DFT results

Task: estimate the r²SCAN+rVV10 result for Sb substituting for Mg (site 1 of 2) in Mg2PbMnO6 (space group R3) (1 in 8).
Answer: ΔE_sub 2.79 eV